Within PBEsol with a finer k-mesh on r²SCAN+rVV10 geometries, a short-circuited NiSi2(001)/HfO2(001)/NiSi2(001) capacitor with a ferroelectric Pca2_1 film and Ni-terminated electrodes (8 cation planes thick, fluorite-type NiSi2 strained to fit the film, abrupt single-domain model, polarization counted from cubic fluorite) (remark: the same calculation in r2SCAN+rVV10 missed its lab check; the electrode is strained by up to 6.7%; includes any change in the interface's bonding) is found to have a ΔφBn on switching P from pointing toward the electrode to pointing away from it of -0.10 eV. Cr substituting for Ga (CrGa) in alpha-gallium oxide (R-3c) was studied in r²SCAN with HSE06 band edges (remark: such peaks were too low in GaN; this method missed its lab check on levels), where its emission maximum assuming radiative electron capture by a center of charge +1 equals 1.79 eV. Within PBEsol (partly with r²SCAN force constants) + T-matrix and Boltzmann transport, Se substituting for O (SeO) in ZnO (zinc oxide) (neutral, 1e20 defects/cm³, averaged over directions) (remark: the same calculation in r2SCAN missed its lab check) is found to have a 200 K lattice thermal conductivity of 44.3 W/mK, a 400 K lattice thermal conductivity of 22.5 W/mK and a 600 K lattice thermal conductivity of 14.7 W/mK. Na substituting for Sr (NaSr) in cubic perovskite strontium titanate (with the pure elements as reservoirs) was studied in rev-vdW-DF2 with HSE06 band edges (remark: not checked against measurements), where its defect formation energy E^f for a mid-gap Fermi level equals 3.77 eV and its favored charge state for the Fermi level at the gap center equals -1 e. CH2NH2* → CH2* + NH2* on Al/Co-terminated CoAl(110) was studied in harmonic transition-state theory on optB88-vdW//rev-vdW-DF2 (remark: the same calculation in rev-vdW-DF2 missed its lab check on barriers), where its log10 of the forward rate constant in s⁻¹ at 200 °C equals 7.4, its log10 of the forward rate constant in s⁻¹ at 300 °C equals 8.5, its log10 of the forward rate constant in s⁻¹ at 400 °C equals 9.3 and its log10 of the reverse reaction rate per site in s⁻¹ at unit coverages and 300 °C equals 4.1. P substituting for O (PO) in c-indium oxide (charge +1, P relaxed off the site, no free-carrier scattering) was studied in HSE06 (partly with r²SCAN force constants) + T-matrix and Boltzmann transport (remark: the same calculation in r2SCAN missed its lab check on dopants that give free carriers; the defect's scattering is probably a little low), where its defect density required to reduce the lattice thermal conductivity by 10% at 300 K equals 3.8e+19 cm^-3 and its defect density required to reduce the lattice thermal conductivity by 50% at 300 K equals 7.3e+20 cm^-3. the gas-phase electron-impact dissociative ionization e + SeBr(NH2) → SeBr⁺ + NH2 + 2e was studied in r²SCAN-D4//ωB97X-D3(BJ) (remark: not checked against measurements), where its thermodynamic energy threshold E_thr at 0 K equals 11.43 eV. the argon–copper neutral-atom pair in isolation (lowest electronic state found, relative to the separate atoms) was studied in scalar-relativistic PBE0 (remark: not checked against measurements), where its energy relative to the separated atoms at R = 0.2 Å equals 9818.8 eV, its energy relative to the separated atoms at R = 0.25 Å equals 6096.6 eV, its energy relative to the separated atoms at R = 0.3 Å equals 3924.5 eV, its energy relative to the separated atoms at R = 0.35 Å equals 2634.7 eV, its energy relative to the separated atoms at R = 0.4 Å equals 1847.7 eV and its energy relative to the separated atoms at R = 0.45 Å equals 1347.1 eV. Within rev-vdW-DF2, SiH3 on an otherwise clean Rh(111) surface (coverage 1.01 per nm², reacted: split into SiH (on Rh) and 2 × H (on Rh), 2 Si-H bonds opened) is found to have a d_min(Si_ads-Rh_surf) of 2.29 Å. An O atom (bonded to 2 In and 1 Ga; 2.89 Å from the defect) at an O vacancy holding one H (charge +1; as H on metal; the missing O was bonded to 2 Ga and 1 Zn; nearest metals Ga at 1.8 Å, Zn at 2.0 Å, Ga at 2.8 Å, In at 2.9 Å and In at 3.4 Å) in amorphous InGaZnO4 was studied in LAK on r²SCAN geometries (remark: such values missed their lab check; a learned potential made the glass; includes a lasting rearrangement of the glass), where its ¹⁷O quadrupole coupling constant (C_Q) equals -4.90 MHz. Br/Au(100) with 8.9 Br atoms nm⁻² adsorbed on the originally clean surface (1.34 nm² cell) was studied in r²SCAN+rVV10 (remark: a rebuilt layer, which a real surface needn't reach; this method missed its lab check on level shifts), where its work function equals 6.18 eV and its change in work function from the unmodified surface equals 1.06 eV. the gas-phase protolysis Pt(MeCp)(CH3)3 + HI → Pt(CH3)3I + MeCpH (MeCpH: 1-methylcyclopentadiene) was studied in ωB97X-D3(BJ), where its entropy of reaction at 298 K and 1 bar equals 43.4 J/(mol K) and its ΣZPE(products) − ΣZPE(reactants) equals 10.4 kJ/mol. the oxygen–iodine neutral-atom pair in isolation (lowest electronic state found, the interaction energy over the bare nuclei's repulsion) was studied in scalar-relativistic r²SCAN (remark: not checked against measurements), where its Coulomb screening function at an internuclear distance of 0.2 Å equals 0.256, its Coulomb screening function at an internuclear distance of 0.25 Å equals 0.197, its Coulomb screening function at an internuclear distance of 0.3 Å equals 0.156, its Coulomb screening function at an internuclear distance of 0.35 Å equals 0.127, its Coulomb screening function at an internuclear distance of 0.4 Å equals 0.104 and its Coulomb screening function at an internuclear distance of 0.45 Å equals 0.0856. Within ωB97M-V//r²SCAN+rVV10, the reaction [C6H4N3]* + Mo(CO)6 → [C6H4N3]Mo(CO)5* + CO at a full inhibitor layer of benzotriazole (bound by benzotriazole + OH* → C6H4N3* + H2O; 2.1 per nm²), less one molecule per cell, on a-SiO2 slab with 4.1 surface OH per nm² (1.45 nm² cell) (remark: not checked against measurements; from a constrained structure, not a true saddle; one patch of a glass that a learned potential made; the reference layer relaxed to a lower form; the slab has a lower form) is found to have an energy of the transition state with respect to the separated reactants of 0.88 eV and an activation barrier from the adsorbed state of 1.52 eV. Within CCSD(T)//PBE0-D3(BJ), the gas-phase reaction AlHMe2 + NH3 → AlHMe(NH2) + CH4 (remark: not checked against measurements) is found to have a ΔH_rxn at 298 K of -104.3 kJ/mol. The recoil ejection of Al from the surface of bare RuAl(110) surface (kick along the outward normal to the Al atom, which has 6 Al-Ru and 4 Al-Al bonds to the surface and lies 0.01 Å below the highest atom, 1.00 nm² cell at 0 K, one trajectory after a recoil of 7.821 eV) was studied in r²SCAN molecular dynamics, where its magnetization integrated over the atomic spheres of the Al at 7.29 fs equals 0.00 μ_B, its magnetization integrated over the atomic spheres of the Al at 15 fs equals 0.00 μ_B, its magnetization integrated over the atomic spheres of the Al at 22 fs equals 0.00 μ_B, its magnetization integrated over the atomic spheres of the Al at 31.51 fs equals 0.00 μ_B, its magnetization integrated over the atomic spheres of the Al at 42.53 fs equals 0.00 μ_B and its magnetization integrated over the atomic spheres of the Al at 52.99 fs equals 0.00 μ_B. An O atom (bonded to 4 In; 3.75 Å from the defect) at interstitial H (charge +1; as a hydroxyl; nearest metals In at 2.5 Å, Ga at 2.6 Å, In at 2.7 Å, In at 2.7 Å and In at 2.8 Å) in amorphous 3:1:1 indium-gallium-zinc oxide was studied in LAK on r²SCAN geometries (remark: such values missed their lab check; a learned potential made the glass), where its ¹⁷O quadrupole coupling constant (C_Q) equals -1.99 MHz. Within r²SCAN+rVV10, the reaction Mo(NMe2)4 → C8H23MoN4* + H* (by C-H scission, on the surface's metal atoms; Mo(NMe2)4 = tetrakis(dimethylamido)molybdenum) on pristine TiN(100) (1.16 nm² cell) (remark: not checked against measurements; other bonds change too) is found to have a final-state energy with products adsorbed, relative to reactants at infinite separation of -3.65 eV. Within rev-vdW-DF2 on r²SCAN+rVV10 geometries, one Sc atom on a substrate-free 1H-WSe2 single layer with an isolated Se vacancy in the upper atomic plane of Se (remark: the same calculation in r2SCAN+rVV10 missed its lab check) is found to have a binding energy at the most stable site, relative to the free atom (positive = bound) of 4.67 eV, a penetration transition-state energy vs. free atom of -0.38 eV, a most favorable site energy, adatom on the perfect sheet as reference of -3.18 eV and a saddle-point energy for permeation through the sheet, relative to an adatom on the pristine sheet of 1.11 eV. Within transition-state theory on optB88-vdW//r²SCAN+rVV10, the reaction O-H* + MoO2Cl2 → O-MoO2Cl* + HCl on 4H-SiC(0001) with each outermost Si atom capped by a single OH (0.98 nm² cell, gas at 10 Pa) (remark: r2SCAN+rVV10 missed its lab check on sticking probabilities; a higher saddle may lie on the way; a lower path may exist; on the hexagonally stacked one of this polytype's two terraces) is found to have a log10 of the net rate per site in s⁻¹ at 150 °C, ignoring competing reactions of -4.7, a log10 of the net rate per site in s⁻¹ at 250 °C, ignoring competing reactions of -4.3, a log10 of the net rate per site in s⁻¹ at 350 °C, ignoring competing reactions of -3.9 and a log10 of the net rate per site in s⁻¹ at 450 °C, ignoring competing reactions of -3.6. surface-bound SiH2Cl on silicon-terminated Mo5Si3(110) was studied in RPBE//rev-vdW-DF2 (remark: the same calculation in rev-vdW-DF2 missed its lab check; some starts fell apart, so it may be short-lived), where its formation energy E_f with respect to gaseous SiH4, HCl and H2 equals -1.54 eV. Within GGA-PBEsol, a rutile cell of 16 TiO2 formula units in which 1 Al and 1 Sb occupy Ti sites (lowest arrangement found, stress-free, space group Fmm2, the ideal rutile cell's axes a ≤ b, single domain at 0 K and fixed strain) (remark: the same calculation in r2SCAN+rVV10 missed its lab check; a very soft mode makes the permittivity uncertain along one axis; functionals disagree over twofold along one direction; the cell is polar, so this may be a frozen ferroelectric's response; undoped rutile TiO2 comes out much too soft) is found to have a lowest principal static k-value of 275, a middle eigenvalue of ε_static of 381 and a largest principal component of the total (electronic + ionic) static dielectric tensor of 670. As substituting for Al (AsAl) in AlN (aluminum nitride) (charge 0, atom: As with 3 N at 1.93 to 1.94 Å, part of the defect) was studied in r²SCAN, where its ground-state partial charge on arsenic from Bader analysis equals 1.26 e. Within RPBE//rev-vdW-DF2, the reaction SiH3SiH2* → SiH3* + SiH2* on Mo/Si-terminated tetragonal MoSi2(110) (remark: an adsorbate has partly split) is found to have an activation energy from the adsorbed reactant of 0.56 eV.